When CuNi6Pt (space group P4/mmm) is calculated with r²SCAN+rVV10, the formation energy from the elements is 0.0 eV atom⁻¹.
We ran r²SCAN+rVV10 on CuAsSe (space group Pbcn) and found that its formation energy from the elements is -0.2 eV atom⁻¹.
We ran DFT (r2SCAN) on PbCoLu (space group P63/mmc) and found that its formation energy from the elements is -0.1 eV atom⁻¹.
When SnPb2SSe2 (space group P-3m1) is calculated with mBEEF, the formation energy from the elements is -0.5 eV atom⁻¹.
When Al4PtCo3 (space group Pmmm) is calculated with DFT-PBEsol, the formation energy from the elements is -0.7 eV atom⁻¹.
We ran DFT (r2SCAN) on Ge6SSe4Te (space group Cm) and found that its formation energy from the elements is -0.1 eV atom⁻¹.
When MnFe7 (space group Im-3m) is calculated with hybrid DFT (HSE06) (remark: doubtful), the formation energy from the elements is 0.1 eV atom⁻¹.
When CaSrBa2P2O (space group Cmme) is calculated with DFT-PBEsol, the formation energy from the elements is -1.7 eV atom⁻¹.
We ran hybrid DFT (HSE06) on Rh4CoSrP2 (space group Immm) (remark: doubtful: it includes the strain energy of another functional's geometry) and found that its formation energy from the elements is -0.7 eV atom⁻¹.
We ran MACE-MPA-0 (machine-learned potential) on K5AuBi2 (space group R-3m) and found that its formation energy from the elements is -0.4 eV atom⁻¹.
We ran LAK on CoSbS (space group P21/c) (remark: doubtful: it includes the strain energy of another functional's geometry) and found that its formation energy from the elements is -0.2 eV atom⁻¹.
We ran DFT-PBEsol on In2Sc2As3F3 (space group C2) and found that its formation energy from the elements is -1.7 eV atom⁻¹.
When Zn5Sm (space group P6/mmm) is calculated with DFT (r2SCAN), the formation energy from the elements is -0.3 eV atom⁻¹.
We ran rev-vdW-DF2 on CuPt5 (space group P-62m) (remark: doubtful: it includes the strain energy of another functional's geometry) and found that its formation energy from the elements is 0.0 eV atom⁻¹.
When BaGeF (space group R-3m) is calculated with r²SCAN+D3(BJ) (remark: doubtful: it includes the strain energy of another functional's geometry), the formation energy from the elements is -2.4 eV atom⁻¹.
We ran DFT (r2SCAN) on Ni4P2O9 (space group Pnma) and found that its formation energy from the elements is -1.7 eV atom⁻¹.